Simulation summary

Within r²SCAN, P at the coincidence interface of Cu(111) with N-terminated WC-type TaN(0001) (most stable site, one solute atom per 0.66 nm², matched at 4:3 surface cells, rotated by 30°, TaN strained by -0.6% and -0.6%) (remark: an idealized interface, with no sites tried inside the TaN) is found to have a shortest P-N distance from the solute of 1.72 Å, a Bader charge of the P solute of 0.32 e and a Voronoi volume of the P solute of 10.1 Å³.